Computed values

Task: estimate the SevenNet-l3i5 (machine-learned potential) result for In2 Lu3 N5 (C2/m).
Answer: volume 13 Å³/atom

Task: estimate the PBE+D3(BJ) result for Bi1 Sb3 Se2 Te4 (R3m).
Answer: volume 30 Å³/atom

Task: estimate the LDA result for ordered In<sub>0.5</sub>Al<sub>0.5</sub>P (P3m1).
Answer: volume 22 Å³/atom

Task: estimate the PBEsol result for MnNiF4 (Cmmm).
Answer: volume 12 Å³/atom